First-principles data

## isolated neutral Ne–Zn diatomic system, lowest electronic state found, head-on collision, by centre-of-mass energy
scalar-relativistic LDA results
remark: not checked against measurements
distance of closest approach (at 1000 eV): 0.4173 Å
distance of closest approach (at 3000 eV): 0.2738 Å

## isolated neutral Sc–Ru diatomic system, lowest electronic state found, head-on collision, by centre-of-mass energy
scalar-relativistic MP2 results
remark: not checked against measurements
distance of closest approach (at 100 eV): 0.999 Å
distance of closest approach (at 300 eV): 0.798 Å
distance of closest approach (at 1000 eV): 0.583 Å
distance of closest approach (at 3000 eV): 0.400 Å

## isolated neutral Rh–Au diatomic system, lowest electronic state found, head-on collision, by centre-of-mass energy
scalar-relativistic LDA results
remark: not checked against measurements
distance of closest approach (at 1000 eV): 0.740 Å
distance of closest approach (at 3000 eV): 0.544 Å

## isolated neutral Re–Au diatomic system, lowest electronic state found, head-on collision, by centre-of-mass energy
scalar-relativistic r2SCAN results
remark: not checked against measurements; lacks spin-orbit coupling, which matters here
distance of closest approach (at 1 eV): 1.987 Å
distance of closest approach (at 3 eV): 1.903 Å
distance of closest approach (at 10 eV): 1.732 Å
distance of closest approach (at 30 eV): 1.512 Å
distance of closest approach (at 100 eV): 1.246 Å
distance of closest approach (at 300 eV): 1.012 Å

## isolated neutral Sn–Ba diatomic system, lowest electronic state found, head-on collision, by centre-of-mass energy
scalar-relativistic PBE0 results
remark: not checked against measurements
distance of closest approach (at 1 eV): 2.346 Å
distance of closest approach (at 3 eV): 2.172 Å
distance of closest approach (at 10 eV): 1.911 Å
distance of closest approach (at 30 eV): 1.627 Å
distance of closest approach (at 100 eV): 1.292 Å
distance of closest approach (at 300 eV): 1.011 Å

## isolated neutral Ba–La diatomic system, lowest electronic state found, head-on collision, by centre-of-mass energy
scalar-relativistic r2SCAN results
remark: not checked against measurements
distance of closest approach (at 300 eV): 1.032 Å
distance of closest approach (at 1000 eV): 0.750 Å
distance of closest approach (at 3000 eV): 0.538 Å

## isolated neutral Te–Ba diatomic system, lowest electronic state found, head-on collision, by centre-of-mass energy
scalar-relativistic LDA results
remark: not checked against measurements
distance of closest approach (at 1 eV): 2.178 Å
distance of closest approach (at 3 eV): 2.101 Å
distance of closest approach (at 10 eV): 1.920 Å
distance of closest approach (at 30 eV): 1.658 Å
distance of closest approach (at 100 eV): 1.322 Å
distance of closest approach (at 300 eV): 1.024 Å

## isolated neutral N–Ar diatomic system, lowest electronic state found, head-on collision, by centre-of-mass energy
scalar-relativistic Hartree-Fock results
remark: not checked against measurements
distance of closest approach (at 1 eV): 2.249 Å
distance of closest approach (at 3 eV): 1.901 Å
distance of closest approach (at 10 eV): 1.284 Å
distance of closest approach (at 30 eV): 0.990 Å
distance of closest approach (at 100 eV): 0.753 Å
distance of closest approach (at 300 eV): 0.539 Å

## isolated neutral Tc–Au diatomic system, lowest electronic state found, head-on collision, by centre-of-mass energy
scalar-relativistic MP2 results
remark: not checked against measurements
distance of closest approach (at 1 eV): 1.984 Å
distance of closest approach (at 3 eV): 1.890 Å
distance of closest approach (at 10 eV): 1.703 Å
distance of closest approach (at 30 eV): 1.472 Å
distance of closest approach (at 100 eV): 1.205 Å

## isolated neutral Ni–Tl diatomic system, lowest electronic state found, head-on collision, by centre-of-mass energy
scalar-relativistic LDA results
remark: not checked against measurements
distance of closest approach (at 300 eV): 0.893 Å
distance of closest approach (at 1000 eV): 0.663 Å
distance of closest approach (at 3000 eV): 0.4877 Å

## isolated neutral He–Ba diatomic system, lowest electronic state found, head-on collision, by centre-of-mass energy
scalar-relativistic MP2 results
remark: not checked against measurements
distance of closest approach (at 1000 eV): 0.2953 Å
distance of closest approach (at 3000 eV): 0.1715 Å

## isolated neutral Rh–Ba diatomic system, lowest electronic state found, head-on collision, by centre-of-mass energy
scalar-relativistic MP2 results
remark: not checked against measurements; less sure, as one determinant describes the pair poorly
distance of closest approach (at 1000 eV): 0.721 Å

## isolated neutral H–Mn diatomic system, lowest electronic state found, head-on collision, by centre-of-mass energy
scalar-relativistic CCSD(T) results
remark: not checked against measurements
distance of closest approach (at 10 eV): 0.840 Å
distance of closest approach (at 30 eV): 0.632 Å
distance of closest approach (at 100 eV): 0.432 Å
distance of closest approach (at 300 eV): 0.2828 Å
distance of closest approach (at 1000 eV): 0.1503 Å
distance of closest approach (at 3000 eV): 0.0733 Å

## isolated neutral C–Rb diatomic system, lowest electronic state found, head-on collision, by centre-of-mass energy
scalar-relativistic Hartree-Fock results
remark: not checked against measurements
distance of closest approach (at 1000 eV): 0.3906 Å
distance of closest approach (at 3000 eV): 0.2419 Å

## an isolated pair of neutral Cl and Fe atoms, lowest electronic state found, head-on collision, by centre-of-mass energy
scalar-relativistic PBE0 results
remark: not checked against measurements
distance of closest approach (at 1 eV): 1.574 Å
distance of closest approach (at 3 eV): 1.506 Å
distance of closest approach (at 10 eV): 1.358 Å
distance of closest approach (at 30 eV): 1.153 Å
distance of closest approach (at 100 eV): 0.891 Å
distance of closest approach (at 300 eV): 0.690 Å

## isolated neutral Cd–I diatomic system, lowest electronic state found, head-on collision, by centre-of-mass energy
scalar-relativistic Hartree-Fock results
remark: not checked against measurements
distance of closest approach (at 1000 eV): 0.733 Å
distance of closest approach (at 3000 eV): 0.528 Å

## an isolated pair of neutral Si and P atoms, lowest electronic state found, head-on collision, by centre-of-mass energy
scalar-relativistic CCSD(T) results
remark: not checked against measurements
distance of closest approach (at 1000 eV): 0.4057 Å
distance of closest approach (at 3000 eV): 0.2448 Å

## isolated neutral As–Rh diatomic system, lowest electronic state found, head-on collision, by centre-of-mass energy
scalar-relativistic r2SCAN results
remark: not checked against measurements
distance of closest approach (at 1 eV): 1.717 Å
distance of closest approach (at 3 eV): 1.654 Å
distance of closest approach (at 10 eV): 1.520 Å
distance of closest approach (at 30 eV): 1.339 Å
distance of closest approach (at 100 eV): 1.104 Å
distance of closest approach (at 300 eV): 0.872 Å

## isolated neutral O–Ne diatomic system, lowest electronic state found, head-on collision, by centre-of-mass energy
scalar-relativistic CCSD(T) results
remark: not checked against measurements
distance of closest approach (at 1000 eV): 0.2803 Å
distance of closest approach (at 3000 eV): 0.1554 Å

## isolated neutral Se–In diatomic system, lowest electronic state found, head-on collision, by centre-of-mass energy
scalar-relativistic PBE0 results
remark: not checked against measurements
distance of closest approach (at 1000 eV): 0.658 Å
distance of closest approach (at 3000 eV): 0.4678 Å

## isolated neutral Tc–Ta diatomic system, lowest electronic state found, head-on collision, by centre-of-mass energy
scalar-relativistic LDA results
remark: not checked against measurements
distance of closest approach (at 300 eV): 0.930 Å
distance of closest approach (at 1000 eV): 0.708 Å
distance of closest approach (at 3000 eV): 0.523 Å

## an isolated pair of neutral K and Re atoms, lowest electronic state found, head-on collision, by centre-of-mass energy
scalar-relativistic MP2 results
remark: not checked against measurements; lacks spin-orbit coupling, which matters here; less sure, as one determinant describes the pair poorly
distance of closest approach (at 1 eV): 2.622 Å

## isolated neutral V–Kr diatomic system, lowest electronic state found, head-on collision, by centre-of-mass energy
scalar-relativistic r2SCAN results
remark: not checked against measurements; r2SCAN's free V atom has a configuration that isn't the lowest in CCSD(T)
distance of closest approach (at 1 eV): 2.185 Å
distance of closest approach (at 3 eV): 1.938 Å
distance of closest approach (at 10 eV): 1.645 Å
distance of closest approach (at 30 eV): 1.363 Å
distance of closest approach (at 100 eV): 1.056 Å
distance of closest approach (at 300 eV): 0.807 Å

## isolated neutral Na–Ba diatomic system, lowest electronic state found, head-on collision, by centre-of-mass energy
scalar-relativistic MP2 results
remark: not checked against measurements
distance of closest approach (at 3000 eV): 0.3521 Å

## isolated neutral Ni–I diatomic system, lowest electronic state found, head-on collision, by centre-of-mass energy
scalar-relativistic CCSD(T) results
remark: not checked against measurements
distance of closest approach (at 1 eV): 1.801 Å
distance of closest approach (at 3 eV): 1.721 Å
distance of closest approach (at 10 eV): 1.559 Å
distance of closest approach (at 30 eV): 1.350 Å
distance of closest approach (at 100 eV): 1.092 Å

## isolated neutral Cd–Os diatomic system, lowest electronic state found, head-on collision, by centre-of-mass energy
scalar-relativistic Hartree-Fock results
remark: not checked against measurements
distance of closest approach (at 300 eV): 0.982 Å
distance of closest approach (at 1000 eV): 0.742 Å
distance of closest approach (at 3000 eV): 0.546 Å

## isolated neutral Mg–Co diatomic system, lowest electronic state found, head-on collision, by centre-of-mass energy
scalar-relativistic LDA results
remark: not checked against measurements
distance of closest approach (at 1 eV): 1.724 Å
distance of closest approach (at 3 eV): 1.575 Å
distance of closest approach (at 10 eV): 1.339 Å
distance of closest approach (at 30 eV): 1.101 Å
distance of closest approach (at 100 eV): 0.862 Å
distance of closest approach (at 300 eV): 0.638 Å

## isolated neutral As–Lu diatomic system, lowest electronic state found, head-on collision, by centre-of-mass energy
scalar-relativistic PBE0 results
remark: not checked against measurements
distance of closest approach (at 1000 eV): 0.665 Å
distance of closest approach (at 3000 eV): 0.4878 Å

## isolated neutral Ru–Cd diatomic system, lowest electronic state found, head-on collision, by centre-of-mass energy
scalar-relativistic MP2 results
remark: not checked against measurements
distance of closest approach (at 1000 eV): 0.700 Å
distance of closest approach (at 3000 eV): 0.502 Å

## isolated neutral Na–Cr diatomic system, lowest electronic state found, head-on collision, by centre-of-mass energy
scalar-relativistic LDA results
remark: not checked against measurements
distance of closest approach (at 1000 eV): 0.4114 Å
distance of closest approach (at 3000 eV): 0.2611 Å

## isolated neutral Ge–Br diatomic system, lowest electronic state found, head-on collision, by centre-of-mass energy
scalar-relativistic r2SCAN results
remark: not checked against measurements
distance of closest approach (at 1000 eV): 0.602 Å
distance of closest approach (at 3000 eV): 0.4188 Å

## isolated neutral Co–Br diatomic system, lowest electronic state found, head-on collision, by centre-of-mass energy
scalar-relativistic LDA results
remark: not checked against measurements
distance of closest approach (at 1 eV): 1.600 Å
distance of closest approach (at 3 eV): 1.541 Å
distance of closest approach (at 10 eV): 1.412 Å
distance of closest approach (at 30 eV): 1.230 Å
distance of closest approach (at 100 eV): 0.997 Å
distance of closest approach (at 300 eV): 0.791 Å